Within HSE, YScBi2O8 [P2] is found to have a highest phonon frequency at q = 0 for the cell used in the calculation of 689.8 cm^-1 and a formation energy referenced to the P2/c phases of YBiO4 and ScBiO4 of 19.27 meV/atom.
Al2O3 [Pbcn] was studied in r²SCAN+D4, where its highest phonon frequency at q = 0 for the cell used in the calculation equals 821.7 cm^-1.
CaWSe2O2 [I41] was studied in GGA-PBEsol, where its highest phonon frequency at q = 0 for the cell used in the calculation equals 847.2 cm^-1.
cubic CdO2 [Pa-3] was studied in HSE, where its highest phonon frequency at q = 0 for the cell used in the calculation equals 949.5 cm^-1.
Within MACE-MPA-0+D3(BJ) (machine-learned potential), Bi2Te5 [C2/m] (remark: doubtful: it relaxed to a cell whose proportions differ from the given one's by over 8%) is found to have a highest phonon frequency at q = 0 for the cell used in the calculation of 127.7 cm^-1.
SrCuAgTe2 [I-4m2] was studied in r²SCAN, where its highest phonon frequency at q = 0 for the cell used in the calculation equals 149.2 cm^-1 and its formation energy referenced to the I4/mmm phases of SrAg2Te2 and SrCu2Te2 equals 39.16 meV/atom.
La2YMoO6 [P1] was studied in GGA-PBEsol (remark: not the ground state), where its highest phonon frequency at q = 0 for the cell used in the calculation equals 569.5 cm^-1, its largest local spin magnetic moment μ_spin equals 1.834 Bohr magnetons and its formation energy referenced to the R-3 phases of Y3MoO6 and La3MoO6 equals 9.477 meV/atom.
Within r²SCAN, FrRbNa2OBr2 [I4mm] is found to have a highest phonon frequency at q = 0 for the cell used in the calculation of 308.3 cm^-1.
Within r²SCAN, HgCd3O4 [Pmmm] is found to have a highest phonon frequency at q = 0 for the cell used in the calculation of 430.7 cm^-1.
Within r²SCAN, Rb2CrF5 [P4/mmm] (+4.5% biaxial strain in the (001) plane) is found to have a highest phonon frequency at q = 0 for the cell used in the calculation of 633.0 cm^-1, a largest local spin magnetic moment μ_spin of 2.533 Bohr magnetons, an energy relative to the unstrained structure of 10.10 meV/atom and an average in-plane stress (tensile positive) of 1.783 GPa.
RbBr2 [C2/m] was studied in HSE, where its highest phonon frequency at q = 0 for the cell used in the calculation equals 232.5 cm^-1.
K4Ca4BiAs3 [I4mm] was studied in r²SCAN, where its highest phonon frequency at q = 0 for the cell used in the calculation equals 250.7 cm^-1 and its formation energy referenced to the P4/nmm phases of KCaAs and KCaBi equals 8.549 meV/atom.
Within MACE-MPA-0+D3(BJ) (machine-learned potential), BaCaLaNbO6 [I-4] is found to have a highest phonon frequency at q = 0 for the cell used in the calculation of 749.9 cm^-1.
Within r²SCAN, NaAuC2 [P-6m2] is found to have a highest phonon frequency at q = 0 for the cell used in the calculation of 2023 cm^-1.
Within PET-MAD-S 1.6 (machine-learned potential), CuAuZnGeS4 [I-4] is found to have a highest phonon frequency at q = 0 for the cell used in the calculation of 344.3 cm^-1.
Sn2GeSi2C [Cm] was studied in GGA-PBEsol, where its highest phonon frequency at q = 0 for the cell used in the calculation equals 783.3 cm^-1 and its formation energy referenced to the Imm2 phases of Ge3Si2C and Sn3Si2C equals 84.23 meV/atom.
CsRb5Au4I2 [C2] was studied in r²SCAN, where its highest phonon frequency at q = 0 for the cell used in the calculation equals 95.44 cm^-1 and its formation energy referenced to the Immm phases of Cs3Au2I and Rb3Au2I equals 1.267 meV/atom.
Within HSE, CdZn2S2Se [Imm2] is found to have a highest phonon frequency at q = 0 for the cell used in the calculation of 308.3 cm^-1.
Within HSE, BeCu2SnSe3S [P1] is found to have a highest phonon frequency at q = 0 for the cell used in the calculation of 504.5 cm^-1 and a formation energy referenced to the I-4 phases of BeCu2SnSe4 and BeCu2SnS4 of 3.715 meV/atom.
Within rVV10, WTe2 [P-6m2] is found to have a highest phonon frequency at q = 0 for the cell used in the calculation of 229.0 cm^-1.
Within SevenNet-0 (machine-learned potential), CaRh3SnGe [P-6m2] is found to have a highest phonon frequency at q = 0 for the cell used in the calculation of 282.9 cm^-1.
Within GGA-PBEsol, Ga4SeSTe4 [P1] is found to have a highest phonon frequency at q = 0 for the cell used in the calculation of 359.9 cm^-1, a formation energy referenced to the Cc phases of Ga2SeTe2 and Ga2STe2 of 0.634 meV/atom and a direction-averaged hole mass mh (harmonic mean) of 0.300 m_e.
Li3RhO4 [Cmmm] (-1% biaxial strain in the (010) plane) was studied in PET-OMat-S (machine-learned potential), where its highest phonon frequency at q = 0 for the cell used in the calculation equals 627.6 cm^-1, its energy relative to the unstrained structure equals 0.825 meV/atom and its average in-plane stress (tensile positive) equals -1.480 GPa.
K3Ag3P2 [R-3m] was studied in r²SCAN, where its highest phonon frequency at q = 0 for the cell used in the calculation equals 314.3 cm^-1.